DFT results

With r2SCAN+rVV10, we obtain for V$_{4}$MnAl (1 1 0) (P4/mmm, no. 123) (4.2 Å thick film) a surface energy of 2.73 J m-2.

With PBEsol+DMFT, we obtain for a neutral O monovacancy (site 1 of 3) in Sr$_{2}$CuP$_{2}$O$_{8}$ (C2/m, no. 12) (26-atom host supercell) (remark: not the ground state) a largest long-lived d-shell local moment in the paramagnetic state of 0.871 μB and a largest instantaneous d-shell magnetic moment of 0.947 μB.

Calculations on a (110)-oriented film of NbRh$_{2}$Al$_{3}$ (thickness ≈ 8 Å, indices referred to the ordered cell, Cu substituted for the outermost Al) with DFT-r2SCAN yield an electronic density of states near the Fermi level (within about 0.2 eV) of 0.638 states/eV per atom.

With PET-OMat-S (machine-learned potential), we obtain for Pb4STe3 (C2/m) an atomic volume of 33.2 Å3/atom.